Computed values

According to DFT (r2SCAN), Ba2Au7Al12 (P-6, #174) has a formation enthalpy of -0.49 eV atom⁻¹.
At the r2SCAN+rVV10 level, C18H17NO4 (P21, #4) shows a formation enthalpy of -0.20 eV atom⁻¹.
At the DFT (r2SCAN) level, RuRh4In5 (P4/mmm, #123) shows a formation enthalpy of -0.43 eV atom⁻¹.
According to r2SCAN+rVV10, Cs2TlInCl4 (P2/m, #10) has a formation enthalpy of -1.66 eV atom⁻¹.
According to DFT (r2SCAN), BaBi2Mo4O16 (C2/c) has a formation enthalpy of -2.14 eV atom⁻¹.
At the r2SCAN+rVV10 level, ZrVTe4 (P2/m, #10) shows a formation enthalpy of -0.73 eV atom⁻¹.
According to DFT (r2SCAN), Rb3Ac2InO6 (C2/m) has a formation enthalpy of -2.35 eV atom⁻¹.
According to DFT (r2SCAN), Zr2B (R-3m) has a formation enthalpy of -0.50 eV atom⁻¹.
At the r2SCAN+rVV10 level, CaAgIn2Br5 (Cmc21, #36) shows a formation enthalpy of -1.18 eV atom⁻¹.
According to DFT (r2SCAN), RaNiH6 (R-3m, #166) has a formation enthalpy of -0.32 eV atom⁻¹.
According to r2SCAN+rVV10, C14H14Cl2N4O4 (P21/c) has a formation enthalpy of -0.30 eV atom⁻¹.
According to DFT (r2SCAN), CoRh9Ir2 (P4/mmm, #123) has a formation enthalpy of 0.00 eV atom⁻¹.